Within hybrid DFT (HSE06), PbTiO₃ (lead titanium oxide) in Amm2 is found to have a calculated band gap of 3.29 eV.